Task: estimate the r2SCAN+rVV10 result for GeSiS3 in P21/c, #14.
Answer: mh* (∥ b) 1.1 m₀, mh at 12° to [001] 1.7 m₀ and valence-band hole effective mass at an angle of 12° to the reciprocal axis a* 7.3 m₀

Q: What does r2SCAN give for CsSrGaF6 in P312, #149?
A: The formation energy is -3.4 eV atom⁻¹.